Calculated properties

ScNi4Au (F-43m, cubic), Zn-on-Ni substitution, 25% Zn-doped / LDA / density of states N(E) averaged over approximately EF ± 0.4 eV: 0.583 states/eV per atom
1T-NbS2, N-on-S substitution, 1 of 18 replaced / rVV10 / density of states N(E) averaged over approximately EF ± 0.4 eV: 0.486 states/eV per atom
Ba2F5 (Ibam, orthorhombic) / mBEEF / density of states N(E) averaged over approximately EF ± 0.4 eV: 1.039 states/eV per atom
CaLa2Pd3 (P4/mmm, tetragonal), Y-on-La substitution, 1 of 8 replaced / HISS / density of states N(E) averaged over approximately EF ± 0.4 eV: 0.486 states/eV per atom
Ti2Pd9Ge (P4/mmm), neutral Ge vacancy, 48-atom cell / LDA / density of states N(E) averaged over approximately EF ± 0.4 eV: 0.492 states/eV per atom
Pd2SbTe3 (P-3) / MS-PBEl / density of states N(E) averaged over approximately EF ± 0.4 eV: 0.461 states/eV per atom
Zr5BSn3 (P63/mcm), Bi substituting for Sn, 1 in 12 / r2SCAN+SOC / density of states N(E) averaged over approximately EF ± 0.4 eV: 0.566 states/eV per atom
MoReSn2S8 (P-6m2) / rVV10 / density of states N(E) averaged over approximately EF ± 0.4 eV: 0.274 states/eV per atom
Ba2CaRuO6 (Fm-3m), Ta substituting for Ca, 1 in 4 / PBEsol (remark: not the ground state) / density of states N(E) averaged over approximately EF ± 0.4 eV: 0.300 states/eV per atom / degree of spin polarisation around EF: 38.03 % / M_tot per cell: 10.17 Bohr magnetons / largest atomic spin magnetic moment: 1.300 Bohr magnetons
ScAg3Zn2 (P6_3/mmc, hexagonal), Hf-on-Sc substitution, 1 of 6 replaced / PBEsol / density of states N(E) averaged over approximately EF ± 0.4 eV: 0.506 states/eV per atom
Si4C (Imm2, orthorhombic), Bi-on-Si substitution (site 2 of 5), 1 of 40 replaced / GFN1-xTB (tight binding) / density of states N(E) averaged over approximately EF ± 0.4 eV: 0.133 states/eV per atom
IrSn (P-3m1, trigonal), W-on-Sn substitution, 1 of 18 replaced / HSE06 / density of states N(E) averaged over approximately EF ± 0.4 eV: 0.325 states/eV per atom
RuFeIr4 (Pmmm), neutral Ru vacancy, 36-atom cell / r²SCAN / density of states N(E) averaged over approximately EF ± 0.4 eV: 0.972 states/eV per atom / degree of spin polarisation around EF: -3.58 % / M_tot per cell: 16.1 Bohr magnetons / largest atomic spin magnetic moment: 3.076 Bohr magnetons
FeCoHfSi2 (I-4m2), neutral Co-on-Fe antisite, 25-atom cell / PBEsol / density of states N(E) averaged over approximately EF ± 0.4 eV: 0.548 states/eV per atom
BaAu2GaAl (I-4m2, tetragonal), neutral H interstitial, simulation box of 25 atoms / r2SCAN+SOC / density of states N(E) averaged over approximately EF ± 0.4 eV: 0.463 states/eV per atom
L21 TiCu2Al / WC / density of states N(E) averaged over approximately EF ± 0.4 eV: 0.457 states/eV per atom
Mo5RuPtAl (Pmm2, orthorhombic) / r2SCAN+D3(BJ)-ATM / density of states N(E) averaged over approximately EF ± 0.4 eV: 0.581 states/eV per atom
UCuAs2 (P4/nmm, tetragonal), Ni-on-Cu substitution, 1 of 8 replaced / PBEsol+SOC / density of states N(E) averaged over approximately EF ± 0.4 eV: 1.388 states/eV per atom / M_tot per cell: 12.82 Bohr magnetons / largest atomic spin magnetic moment: 1.543 Bohr magnetons / largest magnitude of the atomic orbital moment μL: 2.040 Bohr magnetons
PtPd6Cu (P4/mmm, tetragonal), neutral vacant Cu site, simulation box of 32 atoms / HSE12 / density of states N(E) averaged over approximately EF ± 0.4 eV: 0.867 states/eV per atom
L12 Pt3Ag (Pm-3m, cubic), Sn-on-Ag substitution, 1 of 8 replaced / AM05+SOC / density of states N(E) averaged over approximately EF ± 0.4 eV: 0.906 states/eV per atom
TiCoP (Pnma, orthorhombic) / r2SCAN+rVV10 / density of states N(E) averaged over approximately EF ± 0.4 eV: 0.414 states/eV per atom
Mg4Ir2GeSi (P-6m2, hexagonal), Bi-on-Ge substitution, 1 of 4 replaced / rev-vdW-DF2 / density of states N(E) averaged over approximately EF ± 0.4 eV: 0.224 states/eV per atom
Heusler FeCo2Ge, Zn-on-Fe substitution, 1 of 8 replaced / r²SCAN / density of states N(E) averaged over approximately EF ± 0.4 eV: 0.197 states/eV per atom / degree of spin polarisation around EF: 62.03 % / M_tot per cell: 42 Bohr magnetons / largest atomic spin magnetic moment: 3.089 Bohr magnetons
Co3N (P6_322, hexagonal), S-on-N substitution, 1 of 6 replaced / r²SCAN / density of states N(E) averaged over approximately EF ± 0.4 eV: 0.873 states/eV per atom / degree of spin polarisation around EF: -57.35 % / M_tot per cell: 21.7 Bohr magnetons / largest atomic spin magnetic moment: 1.365 Bohr magnetons
Zr4Ru7Si6 (Im-3m, cubic), Ta-on-Zr substitution, 1 of 8 replaced / HSEsol / density of states N(E) averaged over approximately EF ± 0.4 eV: 0.394 states/eV per atom
Ti2Mn2VNiAl2 (P-4m2, tetragonal) / r²SCAN / density of states N(E) averaged over approximately EF ± 0.4 eV: 0.797 states/eV per atom / degree of spin polarisation around EF: -16.16 % / largest atomic spin magnetic moment: 3.365 Bohr magnetons
Hf12ZrAl3 (P4/mmm, tetragonal) / SCAN+rVV10 / density of states N(E) averaged over approximately EF ± 0.4 eV: 0.957 states/eV per atom
Au7CuAl2 (I4/mmm, tetragonal), neutral vacant Al site, simulation box of 30 atoms / BEEF-vdW / density of states N(E) averaged over approximately EF ± 0.4 eV: 0.320 states/eV per atom
TiAgCu4 (F-43m, cubic), Li-on-Cu substitution, 1 of 16 replaced / HSE06 / density of states N(E) averaged over approximately EF ± 0.4 eV: 0.414 states/eV per atom
BaLaZn2Si2 (P-3m1), Rb substituting for Ba, 11.1% Rb / TM / density of states N(E) averaged over approximately EF ± 0.4 eV: 0.480 states/eV per atom
CmSe2 (P4/nmm), As substituting for Se (8-fold site), 1 in 16 / PBEsol / density of states N(E) averaged over approximately EF ± 0.4 eV: 0.194 states/eV per atom / largest atomic spin magnetic moment: 6.663 Bohr magnetons
LaPt4Zn2Al (R-3m), neutral Pt-on-La antisite, 32-atom cell / HSE06 / density of states N(E) averaged over approximately EF ± 0.4 eV: 0.340 states/eV per atom